{"compound": "KFe(HSO4)(SO4)·2H2O", "space_group": "P1, No. 1", "method": "r2SCAN+U", "volume [Å³ per atom]": 11.0}
{"compound": "BiPt3SbSe2", "space_group": "C2/m, No. 12", "method": "DFT-r2SCAN", "field gradient Vzz (Bi) [×10²¹ V/m²]": 18.2, "field gradient's asymmetry (Bi)": 0.89, "quadrupole coupling size (Bi) [MHz]": 186, "highest NQR line (Bi) [MHz]": 28.9, "field gradient Vzz (Sb) [×10²¹ V/m²]": -6.59, "field gradient's asymmetry (Sb)": 0.05}
{"compound": "C20H44N4NiO4P2S4", "space_group": "P-1, No. 2", "method": "r2SCAN+rVV10", "electrons per atom (filled shells, C 2p)": 2.9, "band centre from the valence band top (filled shells, C 2p) [eV]": -5.75, "electrons per atom (filled shells, P 3p)": 1.3, "band centre from the valence band top (filled shells, P 3p) [eV]": -6.94, "electrons per atom (filled shells, O 2p)": 4.4, "band centre from the valence band top (filled shells, O 2p) [eV]": -5.45}
{"compound": "CrCoNi", "space_group": "Imm2", "method": "DFT-r2SCAN", "states at the Fermi level [per eV per atom]": 0.81}
{"compound": "SnPb2S4", "space_group": "Cmmm, No. 65", "method": "r2SCAN+rVV10", "energy of formation [eV per atom]": -0.55}
{"compound": "Y6Sb2As3Te", "space_group": "C2/m", "method": "r2SCAN+rVV10", "plasma frequency [eV]": 3.13, "rms Fermi velocity [×10⁵ m/s]": 7.36, "resistivity times mean free path [×10⁻¹⁶ Ω m²]": 37.4, "lowest plasma frequency [eV]": 2.95, "highest plasma frequency [eV]": 3.27, "resistivity times mean free path along best axis [×10⁻¹⁶ Ω m²]": 34.0}
{"compound": "Mg8Sc2Y", "space_group": "C2/m, No. 12", "method": "DFT-r2SCAN", "width of hyperbolic range [eV]": 0.00, "mean interband ε2 from 800 to 2500 nm": 48}
{"compound": "Ga6PtSr", "space_group": "P4/mmm, No. 123", "method": "DFT-r2SCAN", "reflectance (450 nm) [%]": 54, "reflectance (550 nm) [%]": 54, "reflectance (633 nm) [%]": 58, "reflectance (650 nm) [%]": 59}
{"compound": "AgBr2Cl6", "space_group": "C2/c, No. 15", "method": "r2SCAN+rVV10", "mean Bader basin volume (Ag) [Å³]": 17.8, "mean Bader basin volume (Br) [Å³]": 30.2, "mean Bader basin volume (Cl) [Å³]": 28.2}
{"compound": "Al16Fe7Zr6", "space_group": "Fm-3m, No. 225", "method": "DFT-r2SCAN", "elastic constant (C11) [GPa]": 193, "elastic constant (C12) [GPa]": 86.5, "elastic constant (C44) [GPa]": 109}
{"compound": "holmium gallium garnet (Ho3Ga5O12)", "method": "DFT-r2SCAN", "energy of formation [eV per atom]": -2.85}
{"compound": "Sn2Au15La2", "space_group": "R-3m, No. 166", "method": "DFT-r2SCAN", "mean Bader basin volume (La) [Å³]": 21.9, "mean Bader basin volume (Au) [Å³]": 20.1, "mean Bader basin volume (Sn) [Å³]": 21.3}
{"compound": "RuMnHf2", "space_group": "Fm-3m, No. 225", "method": "DFT-r2SCAN", "unscreened plasma energy of free electrons [eV]": 4.12, "lowest plasmon [eV]": 16.16, "sunlight absorbed by an opaque piece [%]": 46, "daylight through a 10 nm film [%]": 22, "mean interband ε2 from 800 to 2500 nm": 29}
{"compound": "Co2FeSc3", "space_group": "P4/mmm, No. 123", "method": "DFT-r2SCAN", "permittivity at 633 nm (ε1)": 5.5, "permittivity at 633 nm (ε2)": 14}
{"compound": "Rh3TaTi4", "space_group": "P4/mmm, No. 123", "method": "DFT-r2SCAN", "mean Bader basin volume (Ti) [Å³]": 10.1, "mean Bader basin volume (Ta) [Å³]": 21.7, "mean Bader basin volume (Rh) [Å³]": 20.3}
{"compound": "PdNa2H2", "space_group": "I4/mmm, No. 139", "method": "DFT-HSE06", "computed band gap [eV]": 0.00}
{"compound": "ThSrK2Te4", "space_group": "P2/m, No. 10", "method": "r2SCAN+rVV10", "field gradient Vzz (Sr) [×10²¹ V/m²]": 1.70, "field gradient's asymmetry (Sr)": 0.36, "quadrupole coupling size (Sr) [MHz]": 12.5, "highest NQR line (Sr) [MHz]": 2.07, "field gradient Vzz (Th) [×10²¹ V/m²]": -14.1, "field gradient's asymmetry (Th)": 0.57}
{"compound": "SrCoAsO5H", "space_group": "P2_12_12_1, No. 19", "method": "r2SCAN+U", "electrons per atom (filled shells, As 4p)": 1.2, "band centre from the valence band top (filled shells, As 4p) [eV]": -5.46, "electrons per atom (filled shells, O 2p)": 5.1, "band centre from the valence band top (filled shells, O 2p) [eV]": -3.31}
{"compound": "SnNi6TeSe", "space_group": "I4mm, No. 107", "method": "DFT-r2SCAN", "shear modulus [GPa]": 55.5, "Young's modulus [GPa]": 146, "Poisson ratio": 0.31, "density [g/cm³]": 8.69, "hydrostatic bulk modulus [GPa]": 129, "universal anisotropy index": 0.13}
{"compound": "Pd4LaSe2", "space_group": "P4_2/mnm, No. 136", "method": "DFT-r2SCAN", "electrons per atom (filled shells, La 5d)": 2.0, "band centre from the Fermi level (filled shells, La 5d) [eV]": -3.39, "electrons per atom (filled shells, La 4f)": 0.2, "band centre from the Fermi level (filled shells, La 4f) [eV]": -1.87, "electrons per atom (filled shells, Pd 4d)": 9.3, "band centre from the Fermi level (filled shells, Pd 4d) [eV]": -2.65}
{"compound": "C24H16Cl4I2N4O4Ru2", "space_group": "P-1, No. 2", "method": "r2SCAN+rVV10", "hole mass (at 14° from [11−1]) [m_e]": 7.4, "hole mass (at 17° from [1−1−1]) [m_e]": 26}
{"compound": "Cr2GdCsO8", "space_group": "P-3m1, No. 164", "method": "DFT-r2SCAN", "nearest neighbours (Cr–O) [Å]": 1.60, "nearest neighbours (Gd–O) [Å]": 2.28, "nearest neighbours (Cs–O) [Å]": 3.26}
{"compound": "TaLaCa2N4", "space_group": "Pmn2_1, No. 31", "method": "DFT-r2SCAN", "electrons per atom (filled shells, La 5d)": 1.6, "band centre from the valence band top (filled shells, La 5d) [eV]": -1.96, "electrons per atom (filled shells, La 4f)": 0.2, "band centre from the valence band top (filled shells, La 4f) [eV]": -1.29, "electrons per atom (filled shells, Ta 5d)": 3.1, "band centre from the valence band top (filled shells, Ta 5d) [eV]": -2.48}
{"compound": "RuBi6O12", "space_group": "P-1, No. 2", "method": "DFT-HSE06", "electron mass in the lightest direction [m_e]": 0.54, "electron mass in the heaviest direction [m_e]": 6.5, "electron density of states mass [m_e]": 1.2, "effective density of conduction states at 300 K [per cm³]": 3.1e+19, "hole mass [m_e]": 2.4, "hole mass in the lightest direction [m_e]": 1.3}